First-principles data

TaNbS (P4/nmm, No. 129) was studied in optB86b-vdW, where its ρ equals 10.08 g/cm³, its decomposition energy (negative if stable) equals 0 meV per atom and its DOS(EF) equals 0.60 per eV per atom. Within DFT-r2SCAN, LuTaIr2 (I4/mmm, No. 139) (no spin) is found to have a ρ of 17.96 g/cm³, a cohesive energy of 7.25 eV atom⁻¹ and a DOS(EF) of 0.795 per eV per atom. Within r²SCAN+U+rVV10, hexagonal germanium oxide is found to have a net magnetic moment μ of 0.00 μB per atom. Within DFT-r2SCAN, Mg4Ir4GaP (C2) is found to have a ρ of 9.29 g/cm³, a decomposition energy (negative if stable) of -36 meV per atom, a cohesive energy of 4.73 eV atom⁻¹ and a DOS(EF) of 0.16 per eV per atom. Within DFT-PBE, LiSrInP2 (P21/c) is found to have a calculated smallest direct gap of 1.38 eV. Within DFT-HSE06, Ge2ClF7 (R3m, No. 160) is found to have a calculated band gap of 6.23 eV. spinel cobalt orthogermanate was studied in DFT-PBE, where its ρ equals 5.79 g/cm³, its decomposition energy (negative if stable) equals 121 meV per atom, its cohesive energy equals 4.82 eV atom⁻¹ and its DOS(EF) equals 0.59 per eV per atom. Within DFT-r2SCAN, Li3Ni4P4 (I4/mmm, No. 139) is found to have a ρ of 4.40 g/cm³, a decomposition energy (negative if stable) of 32 meV per atom, a cohesive energy of 4.01 eV atom⁻¹ and a DOS(EF) of 0.54 per eV per atom.